Formula; Symmetry; Theory; Remark; Energy of mixing from AgH3NBr and AgH3NI in the P21/m structure [meV/atom]
Ag2H6N2IBr; Pm; LDA; doubtful: it includes the strain energy of another functional's geometry; 3.730